Co3Mn7O11 (P21), element: Mn; PBEsol+U+V (U and V by linear response); highest PBEsol+U+V on-site magnetic moment: 4.06 Bohr magnetons
Cs₃NiO₃ (P1̄), element: Ni; PBEsol+U+V (U and V by linear response); highest PBEsol+U+V on-site magnetic moment: 1.76 Bohr magnetons
Cs₄AgNi₂AuO₈ (Cm), element: Ni; PBEsol+U+V (U and V by linear response); highest PBEsol+U+V on-site magnetic moment: 0.91 Bohr magnetons
CoIrSb₆ (Pn3̄), element: Co; PBEsol+U+V (U and V by linear response); highest PBEsol+U+V on-site magnetic moment: 0.00 Bohr magnetons
FeSbO4 (Cmmm), element: Fe; PBEsol+U+V (U and V by linear response); highest PBEsol+U+V on-site magnetic moment: 3.96 Bohr magnetons